Calculated properties

(10-10)-oriented rhombohedral Y4Ag2ZnAl surface [R-3m, No. 166], 7.3 Å film
functional: rev-vdW-DF2
density of states N(E) averaged over approximately E_F ± 0.2 eV: 1.065 states/eV per atom

orthorhombic Pb3Zr2TiO9 [Amm2, No. 38]
functional: HISS
calculated largest spacing between adjacent energy levels near the Fermi level: 4.298 eV
calculated occupied-unoccupied gap: 4.298 eV

trigonal Sc3Ir2Co [P-3m1, No. 164]
functional: PBEsol
remark: without LO-TO splitting
highest phonon wavenumber at q = 0 (without LO–TO splitting): 288 1/cm

cubic Au7Zn [Fm-3m, No. 225], Al dopant on a Zn site, 1 in 4
functional: PBEsol
substitutional energy: -0.45 eV

tetragonal LaYCu4O8 [I-4, No. 82]
functional: MACE-MPA-0 (machine-learned potential)
G_H: 49.40 GPa
aggregate Young's modulus Y (VRH): 133.0 GPa
highest zone-center phonon frequency of the computed cell: 555.3 1/cm
mixing enthalpy with respect to I41/a LaCu2O4 and I41/a YCu2O4: -1.414 meV atom⁻¹
Poisson's ratio (Hill): 0.346
longitudinal sound velocity v_l (polycrystalline): 5.841 km/s

hexagonal Ti3Ir2Sn3 [P-62m, No. 189]
functional: PBEsol
density of states N(E) averaged over approximately E_F ± 0.4 eV: 0.726 states/eV per atom

FeCuTi4Si4 [Cm]
functional: PET-OMat-S (machine-learned potential)
G_H: 70.97 GPa
aggregate Young's modulus Y (VRH): 184.1 GPa
highest zone-center phonon frequency of the computed cell: 449.8 1/cm
mixing enthalpy with respect to C2/m FeTi2Si2 and C2/m CuTi2Si2: 26.13 meV atom⁻¹
Poisson's ratio (Hill): 0.297
longitudinal sound velocity v_l (polycrystalline): 7.056 km/s

WC-type MoN
functional: r2SCAN
lattice parameter a: 2.862 Å
c-axis length: 2.841 Å
expt.: a = 2.87, c = 2.81 Å (Bh)

(001)-oriented tetragonal TaNb2O6 surface [P42/mnm, No. 136], 8.7 Å film
functional: r2SCAN
work function φ: 3.20 eV

Sc3RhNi2Si3 [Amm2]
functional: r2SCAN
V/N: 15.0 Å3/atom

rhombohedral IrNiSi4 [R-3m, No. 166]
functional: SevenNet-l3i5 (machine-learned potential)
V/N: 14.6 Å3/atom

Ag2AsSe3 [Imm2], (010) surface, 12.0 Å film
functional: BLYP
density of states N(E) averaged over approximately E_F ± 0.2 eV: 0.441 states/eV per atom

orthorhombic Sn2SSe3 [Pmn21, No. 31]
functional: PET-OMat-S+D3(BJ) (machine-learned potential)
bulk modulus: 36 GPa

TaCo2Ni, film with its surfaces parallel to the (100) planes, about 9 Å thick, with Cu for the outermost Co
functional: PBEsol
work function φ: 4.54 eV

trigonal Ga4Al4Te3Se5 [P3m1, No. 156], Cl dopant on a Se site (site 2 of 5), 1 in 20
functional: MACE-MPA-0+D3(BJ) (machine-learned potential)
substitutional energy: 0.00 eV

monoclinic InGaNAs [Cm, No. 8]
functional: r2SCAN
calculated E_g: 0.00 eV

tetragonal MnNb5Ge2 [P-4m2, No. 115]
functional: PET-OMat-S (machine-learned potential)
formation energy per atom: -0.22 eV/atom

tetragonal Ag4SnSe5 [I4/m, No. 87]
functional: LDA
density of states N(E) averaged over approximately E_F ± 0.4 eV: 0.450 states/eV per atom

orthorhombic Zr2CoGe [Pmc21, No. 26]
functional: PBEsol
formation energy per atom: -0.66 eV/atom

(101)-oriented tetragonal BaCaPb surface [P4/nmm, No. 129], 8.9 Å film
functional: WC
remark: doubtful: it includes the strain energy of another functional's geometry
specific surface energy: 0.77 J/m^2

trigonal Au3Bi5Sb [P31m, No. 157], neutral missing Bi atom (3-fold site), 27-atom cell, from the pure elements
functional: HSE06
remark: doubtful: it includes the strain energy of another functional's geometry
E_f: 0.02 eV

ThSi2-type YSi2 [I41/amd], Ta substituting for Y, 1 in 10
functional: r2SCAN
density of states N(E) averaged over approximately E_F ± 0.4 eV: 0.416 states/eV per atom

tetragonal CrAl2 [I41/amd, No. 141]
functional: MACE-MPA-0 (machine-learned potential)
bulk modulus: 87 GPa

K2Li2PbO4 [C2/m]
functional: SevenNet-l3i5 (machine-learned potential)
G_H: 23.65 GPa
aggregate Young's modulus Y (VRH): 62.14 GPa
Poisson's ratio (Hill): 0.314
longitudinal sound velocity v_l (polycrystalline): 4.298 km/s
transverse acoustic velocity v_T in polycrystalline form: 2.238 km/s
elastic-constant Debye temperature T_D: 307.9 K

(110)-oriented cubic ZrAgZn2 surface [Fm-3m, No. 225], 6.8 Å film
functional: r2SCAN
density of states N(E) averaged over approximately E_F ± 0.2 eV: 0.587 states/eV per atom

monoclinic Cd3Hg2Se2Te3 [Cm, No. 8]
functional: SCAN+rVV10
remark: doubtful: it includes the strain energy of another functional's geometry
formation energy per atom: -0.35 eV/atom

tetragonal Ir3PtGa4 [P4/mmm, No. 123]
functional: r2SCAN+SOC
density of states N(E) averaged over approximately E_F ± 0.2 eV: 0.214 states/eV per atom

(100)-oriented tetragonal Ti2Co surface [I4/mcm, No. 140], 8.7 Å film
functional: r2SCAN
specific surface energy: 2.35 J/m^2

trigonal CoPd [P3m1, No. 156]
functional: PBEsol
lattice parameter a: 2.639 Å
c-axis length: 25.30 Å

CaPdSi [P21/c], Pt substituting for Pd, 1 in 8
functional: HSE06
density of states N(E) averaged over approximately E_F ± 0.4 eV: 0.282 states/eV per atom

(11-20)-oriented rhombohedral CoPtNi3 surface [R3m, No. 160], 3.9 Å film
functional: HSEsol
remark: doubtful: it includes the strain energy of another functional's geometry
specific surface energy: 2.03 J/m^2

chalcopyrite ZnGeP2, Ag dopant on a Zn site, 1 in 10
functional: MACE-MPA-0 (machine-learned potential)
substitutional energy: 0.87 eV